Computed values

hybrid DFT (HSE06) predicts that K3La2SmTe6 (space group #12) (remark: 4f levels left out) has a theoretical band gap of 2.10 eV.
DFT (r2SCAN) gives proustite Ag3AsS3 a mean Bader basin volume (Ag) of 20.9 Å³, a mean Bader basin volume (As) of 20.5 Å³ and a mean Bader basin volume (S) of 22.9 Å³.
hybrid DFT (HSE06) predicts that Li4NiMn3(PO4)4 (space group #6) has a sizes of the largest moments within atomic spheres (Mn) of 4.24 μB and a sizes of the largest moments within atomic spheres (Ni) of 1.74 μB.
r2SCAN+U gives Li2TiV3O8 (space group #166) an energy of formation of -2.66 eV/atom.